Computed values

- FeIr7 in I4/mmm, Co substituting for Fe, 1 in 4: HSE06 (remark: doubtful: it includes the strain energy of another functional's geometry) energy of substitution 0.3 eV
- Ti3Pd5 in P4/mmm, Mg substituting for Pd (next to 5 Pd and 5 Ti), 1 in 20: PBEsol energy of substitution 0.6 eV
- TiRh3 in #221, point defect Nb_Ti, substitution level 1/8: r²SCAN energy of substitution 0.3 eV
- InGa5N5As in #8, point defect Si_Ga (site 2 of 5), substitution level 1/15: r²SCAN energy of substitution 0.1 eV